Simulation summary

3R-ZrCl2 by derived from AMSET without the carriers' screening of phonons (r2SCAN's bands fitted to HSE06's, with spin-orbit coupling), and from the phonons' Boltzmann equation (r2SCAN+rVV10) → maximum p-type thermoelectric figure of merit at 900 K (κL scaled from 300 K) 0.494
LuZnPO (R-3m) by derived from AMSET without the carriers' screening of phonons (r2SCAN's bands fitted to HSE06's, with spin-orbit coupling), and from the phonons' Boltzmann equation (r2SCAN) → maximum p-type thermoelectric figure of merit at 900 K (κL scaled from 300 K) 0.426
orthorhombic MgGeN2 by derived from AMSET without the carriers' screening of phonons (r2SCAN's bands fitted to HSE06's, with spin-orbit coupling), and from the phonons' Boltzmann equation (r2SCAN+rVV10) → maximum p-type thermoelectric figure of merit at 900 K (κL scaled from 300 K) 0.017
ZnAlPSe (Pca2_1), temperature: 300 by derived from AMSET without the carriers' screening of phonons (r2SCAN's bands fitted to HSE06's, with spin-orbit coupling), and from the phonons' Boltzmann equation (r2SCAN+rVV10) → maximum p-type thermoelectric figure of merit at 900 K (κL scaled from 300 K) 0.253
BaCu2GeS4 (P3_121) by derived from AMSET without the carriers' screening of phonons (r2SCAN's bands fitted to HSE06's, with spin-orbit coupling), and from the phonons' Boltzmann equation (r2SCAN) → maximum p-type thermoelectric figure of merit at 900 K (κL scaled from 300 K) 0.52
SrGa4Se7 (Pmn2_1) by derived from AMSET without the carriers' screening of phonons (r2SCAN's bands fitted to HSE06's, with spin-orbit coupling), and from the phonons' Boltzmann equation (r2SCAN+rVV10) → maximum p-type thermoelectric figure of merit at 900 K (κL scaled from 300 K) 0.455
HfGeO3 (R-3) by derived from AMSET without the carriers' screening of phonons (r2SCAN's bands fitted to HSE06's, with spin-orbit coupling), and from the phonons' Boltzmann equation (r2SCAN+rVV10) → maximum p-type thermoelectric figure of merit at 900 K (κL scaled from 300 K) 0.071
CdBe2Te3 (Cc) by derived from AMSET without the carriers' screening of phonons (r2SCAN's bands fitted to HSE06's, with spin-orbit coupling), and from the phonons' Boltzmann equation (r2SCAN) → maximum p-type thermoelectric figure of merit at 900 K (κL scaled from 300 K) 0.494
Sc4C3 (I-43d) by derived from AMSET without the carriers' screening of phonons (r2SCAN's bands fitted to HSE06's, with spin-orbit coupling), and from the phonons' Boltzmann equation (r2SCAN+rVV10) → maximum p-type thermoelectric figure of merit at 900 K (κL scaled from 300 K) 0.528
RbBi4Se7 (C2/m) by derived from AMSET without the carriers' screening of phonons (r2SCAN's bands fitted to HSE06's, with spin-orbit coupling), and from the phonons' Boltzmann equation (r2SCAN+rVV10) → maximum p-type thermoelectric figure of merit at 900 K (κL scaled from 300 K) 0.757
CdZnGe2P4 (I-4) by derived from AMSET without the carriers' screening of phonons (r2SCAN's bands fitted to HSE06's, with spin-orbit coupling), and from the phonons' Boltzmann equation (r2SCAN) → maximum p-type thermoelectric figure of merit at 900 K (κL scaled from 300 K) 0.65
wolframite-type MgWO4 by derived from AMSET without the carriers' screening of phonons (r2SCAN's bands fitted to HSE06's, with spin-orbit coupling), and from the phonons' Boltzmann equation (r2SCAN+U) → maximum p-type thermoelectric figure of merit at 900 K (κL scaled from 300 K) 0.089
beta-NaFeO2-type MgSiN2 by derived from AMSET without the carriers' screening of phonons (r2SCAN's bands fitted to HSE06's, with spin-orbit coupling), and from the phonons' Boltzmann equation (r2SCAN+rVV10) → maximum p-type thermoelectric figure of merit at 900 K (κL scaled from 300 K) 0.026